Simulation summary

Compound  Method  Remark  Binding energy of the free neutral atom to the sheet (positive if bound) [eV]
in-layer S interstitial defect in free-standing ML 2H-WS₂  DFT-HSE06  the same atoms are lower as another defect; not checked against measurements  -4.21
an adatom of Ag on free-standing monolayer 1T-SnS2  rev-vdW-DF2  depends on the cell's size; a carrier spreads over the cell; not checked against measurements  1.73
H adatom defect in free-standing monolayer MoSi₂N₄  r²SCAN+rVV10  depends on the cell's size; not checked against measurements  0.62
Hf interstitial inside the layer of free-standing monolayer 1T-HfS₂  rev-vdW-DF2  depends on the cell's size; a carrier spreads over the cell; the same atoms are lower as another defect; not checked against measurements  4.67
Ni_ad on free-standing ML phosphorene  DFT-HSE06  not checked against measurements  2.69
an adatom of O on free-standing monolayer PdSe2 (pentagonal)  r²SCAN+rVV10  not checked against measurements  3.19
interstitial O inside the layer in free-standing monolayer 2H-MoS2  DFT-HSE06  the same atoms are lower as another defect; not checked against measurements  1.06
an adatom of H on free-standing monolayer arsenene (buckled honeycomb)  r²SCAN+rVV10  not checked against measurements  1.26
an adatom of S on free-standing monolayer 2H-WSe2  r²SCAN+rVV10  the same atoms are lower as another defect; not checked against measurements  1.63
in-layer Te interstitial defect in free-standing ML 2H-MoTe₂  r²SCAN+rVV10  the same atoms are lower as another defect; not checked against measurements  -0.93
K adatom defect in free-standing monolayer InSe  r²SCAN+rVV10  depends on the cell's size; not checked against measurements  1.94
Y adatom on free-standing monolayer 2H-MoSe₂  DFT-HSE06  the same atoms are lower as another defect; not checked against measurements  1.55
adatom of H on the Se face on free-standing monolayer MoSSe (Janus 2H)  DFT-HSE06  the same atoms are lower as another defect; not checked against measurements  0.46
H adatom on free-standing monolayer SnS (puckered)  DFT-HSE06  not checked against measurements  0.86
interstitial Ga inside the layer in free-standing monolayer GaS  r²SCAN+rVV10  the same atoms are lower as another defect; not checked against measurements  -0.47
an adatom of O on free-standing monolayer GaSe  r²SCAN+rVV10  the same atoms are lower as another defect; not checked against measurements  2.98
an adatom of Cl on free-standing monolayer PdS2 (pentagonal)  rev-vdW-DF2  not checked against measurements  1.47
W adatom adsorbed above the outer Se atomic plane of free-standing monolayer Janus 2H-WSSe  DFT-HSE06  the same atoms are lower as another defect; not checked against measurements  0.54
S interstitial inside the layer of free-standing monolayer 1T-ZrS₂  DFT-HSE06  the same atoms are lower as another defect; depends on the cell's size; not checked against measurements  -0.26
an adatom of Ti on free-standing monolayer 1T-PtSe2  DFT-HSE06  the same atoms are lower as another defect; not checked against measurements  4.21
interstitial Te inside the layer in free-standing monolayer GaTe  DFT-HSE06  the same atoms are lower as another defect; not checked against measurements  0.86
an adatom of Si on free-standing monolayer h-BN  r²SCAN+rVV10  not checked against measurements  0.75